1. otherwise H-covered Si(110), band of the Si-H stretch of SiH bonded to Ge and two Si (one mode per cell) at the reacting site after the step Cl* + H* → HCl(g) (at two bonded surface atoms (Si-Cl and Ge-H)), 1.3 nm² cell: r2SCAN+rVV10 (remark: the product may have lower forms) vibrational frequency in the harmonic approximation 2130 1/cm, anharmonic frequency (Morse estimate) 2049 1/cm, harmonic wavenumber with deuterium substituted for hydrogen 1531 1/cm